Computed values

Compound  Symmetry  System  Functional  Result
carbon  Fd-3m, no. 227  Au substitutional, charge -1, spin 1, about C3v symmetry, nucleus: C with 3 C at 1.47 to 1.50 Å and 1 Au at 1.91 Å, 1.91 Å from the atom with the most spin, mean of 3 alike  HSE06  isotropic ¹³C hyperfine coupling a 24.2 MHz; axial ¹³C hyperfine coupling b (A∥ = a + 2b) 19.3 MHz; net spin on the atom (in its Voronoi cell) 0.315 electrons; net s spin on the atom (in its PAW sphere) 0.014 electrons; net p spin on the atom (in its PAW sphere) 0.209 electrons
4H-carborundum  P63mc, no. 186  Ag substitutional on Si, 4H polytype, charge -2, spin 1/2, on the hexagonal site of Si, about C1 symmetry, nucleus: C with 4 Si at 1.87 to 1.90 Å, 2.91 Å from the atom with the most spin  PBEsol on HSE06 geometries  isotropic ¹³C hyperfine coupling a 11.0 MHz; axial ¹³C hyperfine coupling b (A∥ = a + 2b) 5.87 MHz; net spin on the atom (in its Voronoi cell) 0.051 electrons